Q: What does r2SCAN+rVV10 shifted to the HSE06 gap give for monoclinic Cs2Se5 in C2/m?
A: The refractive index (589 nm, nearly ⊥ bc plane) is 2.82, the real part of the refractive index for E ∥ b at 589 nm is 4.09 and the n at 589 nm along the indicatrix axis 7° from the crystallographic c axis is 4.19.

Task: estimate the r2SCAN shifted to the HSE06 gap result for monoclinic KNO2 in Cm.
Answer: n at 589 nm along the indicatrix axis 29° from the crystallographic c axis 1.36, n(589 nm) at 56° from the a axis 1.43 and real part of the refractive index for E ∥ b at 589 nm 1.70
In experiments on KNO2 (R-3m), the refractive index is 1.466 (at 589 nm, in the basal plane).

Task: estimate the r2SCAN shifted to the HSE06 gap result for monoclinic RbBiMo2O8 in P21/c.
Answer: real part of the refractive index for E ∥ b at 589 nm 2.15, n(589 nm) at 13° from the a axis 2.21 and n at 589 nm along the indicatrix axis 15° from the crystallographic c axis 2.23

Task: estimate the r2SCAN+rVV10 shifted to the HSE06 gap result for monoclinic Rb3Y2ScS6 in C2/m.
Answer: n(589 nm, E ⊥ ab) 2.20, real part of the refractive index for E ∥ b at 589 nm 2.32 and na(589 nm) 2.32

Q: What does r2SCAN+U shifted to the HSE06 gap give for orthorhombic Mn3VO8 in Cmc21?
A: The na(589 nm) is 3.04, the real part of the refractive index for E ∥ b at 589 nm is 2.82 and the refractive index along the c axis at 589 nm is 2.75.

Q: What does r2SCAN+rVV10 shifted to the HSE06 gap give for CsTlZn2Cl8 in R-3?
A: The ordinary index no at 589 nm (E ⊥ c) is 1.95 and the refractive index along the c axis at 589 nm is 1.98.

Task: estimate the r2SCAN+rVV10 shifted to the HSE06 gap result for tetragonal Rb2Mg2InBr7 in I4/mmm.
Answer: ordinary index no at 589 nm (E ⊥ c) 1.91 and refractive index along the c axis at 589 nm 1.90

Task: estimate the r2SCAN shifted to the HSE06 gap result for monoclinic SrBe2H6 in C2/m.
Answer: n (λ = 589 nm, E nearly ⊥ ab) 1.85, n(589 nm) at 3° from the a axis 1.92 and real part of the refractive index for E ∥ b at 589 nm 1.93